DFT results

r²SCAN run on ZrMo2O8 (space group P-3m1) finished: maximum phonon frequency ω_max at the Gamma point (no NAC) = 1015 cm-1, dominant Raman peak position (700–1400 cm⁻¹ window) = 761 cm-1, scattering efficiency S of the strongest band at Raman shifts from 700 to 1400 cm⁻¹ = 661.3 10⁻⁹ per cm and steradian, Raman area ratio A_peak/A_total (strongest peak within 700–1400 cm⁻¹ over full spectrum) = 50 %, total Raman dS/dΩ (non-LO modes, 700–1400 cm⁻¹) = 930.7 10⁻⁹ per cm and steradian
HSE06, on the structure from r²SCAN+U, of the electrons alone, at long wavelengths run on chromium vanadium oxide (CrVO4) (space group C2/m, monoclinic) finished: n_max − n_min = 0.183, n = 2.366
r²SCAN run on Sc2PdB3C3Bi (space group R3), (01-18) surface finished: γ_surf = 1.45 J m-2
HSE run on HfPo2O6 (space group Immm, orthorhombic) (remark: without LO-TO splitting) finished: maximum zone-center phonon frequency (no LO-TO splitting) = 605 cm-1
r²SCAN run on titanium tungsten carbide (TiW2C3) (space group P-3m1, trigonal) finished: ΔEf = -0.22 eV atom⁻¹
HSE run on Li2SiO3 (space group C2/m, monoclinic) finished: calculated direct band gap = 9.20 eV
r²SCAN run on Mn3Al4Ge2 (space group C2) finished: incompressibility = 86 GPa
r²SCAN run on ZrTi3 intermetallic (space group Pmmn, orthorhombic), (0 1 2) facet finished: γ_surf = 1.99 J m-2
r²SCAN run on Hf2CoCuSn2 (space group P-42c) finished: lattice thermal conductivity κa at 300 K from r2SCAN BTE calculations = 11.46 W/(m·K), r2SCAN lattice thermal conductivity κL in the b direction at 300 K from the phonon Boltzmann equation = 11.46 W/(m·K), c-axis lattice thermal conductivity at 300 K from the Boltzmann transport equation with r2SCAN = 12.02 W/(m·K), phonon mean free path at 50% cumulative lattice thermal conductivity at 300 K (BTE, r2SCAN) = 96.0 nm, average LTC at 300 K excluding isotope scattering, from r2SCAN Boltzmann transport calculations = 11.87 W/(m·K), τ_4ph⁻¹/τ_tot⁻¹ for heat-carrying modes (r2SCAN-BTE, T = 300 K) = 2.6 %
HSE run on cadmium indium chloride (CdIn2Cl6) (space group P312, trigonal) finished: calculated direct band gap = 3.16 eV, calculated band-gap energy (incl. SOC) = 3.10 eV
r²SCAN run on calcium rhodium aluminum arsenide (CaRhAl4As2) (space group R-3m, rhombohedral) finished: ΔEf = -0.85 eV atom⁻¹
r²SCAN run on PtCu3Ga4Al4 intermetallic (space group P-43m, cubic) finished: second-highest principal plasma energy divided by the highest = 1, solar absorptivity of a planar surface = 27 %, visible light transmittance of a film 10 nm thick = 39 %, plasmonic FOM (−Re ε/Im ε) at 633 nm = 0.95, reflectance at 633 nm = 64 %, polarised reflectance contrast ΔR at 633 nm = 0 points